Calculated properties

Q: What does PBEsol give for NbCd₃ (space group #221)?
A: The elastic constant C44 is 72.50 GPa, the Poisson's ratio (Hill) is 0.287, the speed of sound (longitudinal, polycrystalline) is 4.460 km s⁻¹, the shear sound speed (polycrystalline) is 2.437 km s⁻¹ and the Debye temperature from elastic constants is 303.3 K.

Q: What does CHGNet 0.3.0+D3(BJ) (machine-learned potential) give for GaAl3N4 (space group R3m) (+2% biaxial strain in the (0001) plane, other dimensions held)?
A: The strain energy per atom is 12.98 meV atom⁻¹ and the average in-plane stress (σxx + σyy)/2 (tensile > 0) is 8.739 GPa.

Task: estimate the r2SCAN+SOC result for Nb9Fe2Ru (space group C2/m) (+2% biaxial strain in the (001) plane, other dimensions held).
Answer: average DOS within approximately ±0.4 eV of the Fermi level 0.722 states/eV per atom, strain energy per atom 17.65 meV atom⁻¹ and average in-plane stress (σxx + σyy)/2 (tensile > 0) 8.270 GPa

Q: What does PET-MAD-S 1.6 (machine-learned potential) give for Ru2PtCu2Al3 (space group Cmm2)?
A: The lowest zone-center optical phonon frequency (negative if imaginary) is 51.74 cm-1.